According to GAM, a NbVO4(100) slab in Cmm2, no. 35 (film 9.9 angstroms in thickness) has a work function of 4.41 eV.